Calculated properties

1. C4GeSi4Sn (space group I-4): PET-OMat-S+D3(BJ) (machine-learned potential) (remark: without LO-TO splitting) top optical phonon 761 cm-1
2. Ag2BaS4Sn (space group I222): GGA-PBEsol (remark: without LO-TO splitting) top optical phonon 341 cm-1
3. Ta7Cr (space group Cmmm): GGA-PBEsol (remark: without LO-TO splitting) top optical phonon 210 cm-1
4. SnVGe2 (space group Pmc21): r²SCAN (remark: without LO-TO splitting) top optical phonon 312 cm-1
5. Se2SnZn (space group R3m), under 1 GPa: rVV10 (remark: without LO-TO splitting) top optical phonon 229 cm-1
6. Ca2GaInN2 (space group P4mm), under 3 GPa: r²SCAN (remark: without LO-TO splitting) top optical phonon 722 cm-1
7. Pd2RhSc (space group P4/mmm): HSE (remark: without LO-TO splitting) top optical phonon 223 cm-1
8. CuRh2RuTa8 (space group I4/mmm): PET-MAD-S 1.6 (machine-learned potential) (remark: without LO-TO splitting) top optical phonon 206 cm-1
9. CsGe2KPd (space group P-6m2), biaxially strained by +1% in the (10-10) plane: B3LYP (remark: without LO-TO splitting) top optical phonon 369 cm-1
10. As3In5P2 (space group I-4m2): r²SCAN (remark: without LO-TO splitting) top optical phonon 316 cm-1
11. Al4GaSb5 (space group I-4m2): MACE-MPA-0 (machine-learned potential) (remark: without LO-TO splitting) top optical phonon 290 cm-1
12. HgMgTe2 (space group Pmn21), under 1 GPa: GGA-PBEsol (remark: without LO-TO splitting) top optical phonon 269 cm-1
13. Al4AsP3 (space group R3m), under 6 GPa: r²SCAN (remark: without LO-TO splitting) top optical phonon 497 cm-1
14. SeTa2 (space group P4/nmm), +3% (001) biaxial strain, out-of-plane dimension fixed: rVV10 (remark: without LO-TO splitting) top optical phonon 205 cm-1
15. CrRuTaTi (space group P4mm): r²SCAN (remark: without LO-TO splitting) top optical phonon 311 cm-1
16. Sr2AuAs (space group Fm-3m), on the lattice of Ca2AuAs: MACE-MPA-0 (machine-learned potential) (remark: without LO-TO splitting) top optical phonon 151 cm-1
17. CrV4 (space group R-3m): DFT-LDA (remark: without LO-TO splitting) top optical phonon 286 cm-1
18. InK5O4 (space group P2/m): GGA-PBEsol (remark: without LO-TO splitting) top optical phonon 410 cm-1
19. GeHfO4 (space group Cmmm): r²SCAN (remark: without LO-TO splitting) top optical phonon 826 cm-1
20. I2LiTl (space group Cmcm): HSE (remark: without LO-TO splitting) top optical phonon 301 cm-1
21. SSc4SeTe4 (space group Pm): r²SCAN+D3(BJ) (remark: without LO-TO splitting) top optical phonon 300 cm-1
22. MgCd2HgO4 (space group R3m): PET-OMat-S (machine-learned potential) (remark: without LO-TO splitting) top optical phonon 551 cm-1
23. CsIBr2 (space group P63/mmc): r²SCAN (remark: without LO-TO splitting) top optical phonon 202 cm-1
24. Mn4RuTa (space group F-43m), +2% (111) biaxial strain, out-of-plane dimension fixed: r²SCAN (remark: without LO-TO splitting) top optical phonon 250 cm-1